Calculated properties

trigonal Ir$_3$TiMg$_2$(11$\bar{2}$2) surface [P$\bar{3}$m1] by DFT (r2SCAN) → surface energy 2.38 J/m²
rhombohedral IrNi$_3$La$_2$(01$\bar{1}$2) surface [R$\bar{3}$m], non-spin-polarized by DFT (r2SCAN) → surface energy 1.20 J/m²
tetragonal InSb$_2$Te(110) surface [P4/mmm] by r²SCAN+rVV10 → surface energy 0.40 J/m²
orthorhombic SnIn$_5$Sb$_3$Te(131) surface [C222$_1$] by r²SCAN+rVV10 → surface energy 0.61 J/m²
cubic spinel zinc gallate(100) surface by DFT (PBEsol) (remark: may be polar) → surface energy 1.69 J/m²
TaPd12In3 [I4/mmm], (100) surface by DFT (r2SCAN) → surface energy 1.54 J/m²
Tl2Cu2SnTe4 [Ibam], (112) surface by r²SCAN+rVV10 → surface energy 0.33 J/m²
tetragonal In$_5$PdCa(113) surface [P4/mmm] by DFT (r2SCAN) → surface energy 0.69 J/m²